Computed values

Compound	Space group	System	Method	Result
Al₃In₂Y₃O₁₂	Ia3̄d	-	DFT-r2SCAN	density 5.31 g/cm³; energy above competing phases 7 meV/atom; cohesive energy 6.29 eV/atom
AlGaNi₂Si	P3m1	slab: large	DFT-r2SCAN	adsorption energy of H by r2SCAN -0.34 eV; adsorption energy of H less that of CO by r2SCAN 0.90 eV